Simulation summary

## NbSi6Ti2 (C222, orthorhombic)
GGA-PBEsol results
density of states within about 0.2 eV of the Fermi energy: 0.307 states/eV per atom
isotropic shear modulus μ (Hill approximation): 138.7 GPa
Young's modulus E in the Hill approximation: 325.3 GPa
Poisson's ratio νH in the Hill approximation: 0.173
polycrystalline longitudinal sound velocity: 8.635 km/s
vt (polycrystal): 5.430 km/s

## In2Mg4N (I4_1/amd, tetragonal), (110) face, 4.6 Å slab
r2SCAN+rVV10 results
surface formation energy: 1.10 J/m2

## Hf2NbSi8Ti (Pm, monoclinic), neutral missing Si atom (v_Si) (site 4 of 8), 24-atom host supercell, chemical potentials taken from the elemental phases
r²SCAN results
energy of formation: 1.06 eV

## LTO CuLa2O4, Ga incorporated on the Cu sublattice (Ga_Cu), substituted fraction x = 1/4
GGA-PBEsol results
energy of substitution: -2.29 eV

## YAuSi (P-62m)
PET-OMat-S (machine-learned potential) results
remark: without LO-TO splitting
highest phonon wavenumber at q = 0 (without LO–TO splitting): 282 cm⁻¹

## AuBa2S3 (C2/m, monoclinic), Bi incorporated on the Au sublattice (Bi_Au), substituted fraction x = 1/5
GGA-PBEsol results
density of states within about 0.4 eV of the Fermi energy: 0.115 states/eV per atom

## ScSbTe (Pnma), (010) surface, 4.0 Å film
r²SCAN results
surface formation energy: 0.53 J/m2

## Al2MoTi3 (P-3m1, trigonal), neutral Mo-on-Al antisite (Mo_Al), supercell size: 54 atoms
r2SCAN+SOC results
density of states within about 0.4 eV of the Fermi energy: 0.526 states/eV per atom